Task: estimate the HSE06 on r2SCAN geometries result for an O atom (bonded to 1 In, 1 Ga and 2 Zn; 2.58 Å from the defect) at an O vacancy holding one H (charge -1; as H on metal; the missing O was bonded to 1 In, 1 Ga and 2 Zn; nearest metals Ga at 2.0 Å, In at 2.1 Å, Zn at 2.3 Å, Zn at 2.4 Å and In at 3.6 Å) in non-crystalline InGaZnO4 (remark: such values missed their lab check; a learned potential made the glass; it may ionize in a larger cell; metals trap two of the electrons, and in HSE06 such forms are almost never as stable as charge +1).
Answer: ¹⁷O QCC (C_Q) 2.94 MHz